Simulation summary

When Ni8Cu [#139] is calculated with PET-OMat-S (machine-learned potential), the lowest optical phonon at the zone centre (negative if imaginary) is 172.5 cm⁻¹.
When CaIrNiP2 [I-4m2] is calculated with PET-OMat-S (machine-learned potential), the shear modulus (Hill average) is 44.11 GPa, the Young's modulus (Hill average) is 118.0 GPa, the elastic constant C11 is 200.9 GPa, the elastic constant C12 is 59.04 GPa, the elastic constant C13 is 92.74 GPa and the elastic constant C33 is 203.2 GPa.
When the (010) facet of Sc2ZrCoCu2Al3 [#38] (5.7 Å film) is calculated with PET-OMat-S (machine-learned potential), the surface energy is 1.42 J/m².
When the (100) facet of CaZnGa3 [#119] (8.3 Å film) is calculated with DFT-r2SCAN, the density of states within about 0.2 eV of the Fermi level is 0.352 states/eV per atom.
When the (001) facet of RhAsP [#14] (11.0 Å film) is calculated with DFT-HSE06, the theoretical band gap is 0.00 eV.
We ran MACE-MPA-0 (machine-learned potential) on VZrCN [#166] and found that its energy of formation is -0.93 eV per atom.
We ran DFT-r2SCAN on a Sn_In center (site 1 of 5) in In5AlP4Sb2 [#1] (1 in 20) (remark: doubtful) and found that its substitution energy is 0.90 eV.
We ran DFT-PBEsol on a neutral Au_Nb center in NbCo4Au [#216] (24-atom cell, from the pure elements) and found that its defect formation energy is 2.54 eV.
When a neutral I_i center in Ra2AsI [#166] (28-atom cell) is calculated with TASK (remark: doubtful: differences from other cells or methods may come from unequal k-meshes, smearings or other settings), the largest spin moment on one atom is 0.353 μB.
When a neutral V_La center (3-fold site) in La5Ir2Sb [#69] (32-atom cell) is calculated with HISS, the density of states within about 0.4 eV of the Fermi level is 0.700 states/eV per atom.
When the (010) facet of SmAsTe [#62] (4.0 Å film) is calculated with DFT-PBEsol, the net moment is 2.00 μB per atom.
When the (10-11) surface of Ta6Zn7 [R-3m] (8.5 Å film) is calculated with DFT-r2SCAN, the mean distance to the nearest neighbour is 2.594 Å, the distance between the film's outermost nuclei is 8.020 Å and the shortest distance between two atoms is 2.447 Å.
When the (010) facet of Zr4Zn2S [#12] (9.4 Å film) is calculated with DFT-HSE06, the theoretical band gap is 0.00 eV.
When a K_La center (next to 4 Cu, 10 Ge and 1 Pt) in La2PtCuGe4 [#5] (1 in 8) is calculated with DFT-r2SCAN, the density of states within about 0.4 eV of the Fermi level is 0.337 states/eV per atom.
We ran SevenNet-l3i5 (machine-learned potential) on Ni6Cu4AlGa [#12] and found that its energy of formation is -0.22 eV per atom.
When a Pd_Zn center in chalcopyrite ZnSnP2 [#122] (1 in 8) is calculated with DFT-PBEsol (remark: doubtful), the substitution energy is 0.68 eV.
We ran PET-OMAD-S (machine-learned potential) on a neutral Au_i center in Y2Au2Sn [#136] (40-atom cell, from the pure elements) and found that its defect formation energy is 0.33 eV.
When the (10-10) surface of InBiSe2 [R-3m] (8.5 Å film) is calculated with DFT-HSE06 (remark: doubtful: it includes the strain energy of another functional's geometry), the surface energy is 0.28 J/m².
When Cu3AsS4 [P-43m] is calculated with HISS, the density of states within about 0.4 eV of the Fermi level is 0.086 states/eV per atom.
When a neutral V_O center in spinel MnO2 (24-atom cell) is calculated with DFT-PBEsol (remark: not the ground state), the net spin moment of the cell is 24 μB and the largest spin moment on one atom is 2.621 μB.
When SrIn2O4 [#11] is calculated with SevenNet-0 (machine-learned potential), the energy of formation is -1.96 eV per atom.
We ran DFT (LDA) on the (10-10) facet of MoNi5 [#189] (7.5 Å film) (remark: doubtful: it includes the strain energy of another functional's geometry) and found that its surface energy is 3.04 J/m².
When a Bi_Pb center in Pb2TiNbO6 [#225] (1 in 8) is calculated with r2SCAN+SOC, the substitution energy is 1.46 eV.
When Hf2NbC3 [P-3m1] is calculated with SevenNet-l3i5 (machine-learned potential) (remark: without LO-TO splitting), the top optical phonon is 613 cm⁻¹.
We ran DFT-r2SCAN on the (11-20) facet of Ge2Te3 [#166] (8.1 Å film) (remark: doubtful: this method may have relaxed the cell to another structure than the given one) and found that its surface energy is 0.15 J/m².
We ran HSEsol on the (001) surface of Au6Cu5 [Immm] (17.8 Å film) and found that its theoretical band gap is 0.00 eV.
When the (11-20) facet of CsCaSbBr6 [#149] (14.7 Å film) is calculated with DFT-HSE06, the electron affinity is 3.18 eV.
We ran DFT-PBEsol on the (100) facet of InGa3 [#139] (4.1 Å film) and found that its surface energy is 0.68 J/m².
We ran r2SCAN+rVV10 on a neutral B_i center in Pd3Cu13 [#38] (32-atom cell, Pd-rich) and found that its defect formation energy is 0.93 eV.
We ran PET-OMAD-S (machine-learned potential) on Li2YLuS4 [#119] and found that its volume is 19.3 Å³ per atom.
We ran r2SCAN+SOC on the (110) facet of VRu2Zn [#225] (8.4 Å film) and found that its work function is 4.77 eV.
When the (010) surface of Sc2SiSe [Cmcm] (10.4 Å film) is calculated with DFT-r2SCAN, the mean distance to the nearest neighbour is 2.671 Å, the distance between the film's outermost nuclei is 8.245 Å and the shortest distance between two atoms is 2.501 Å.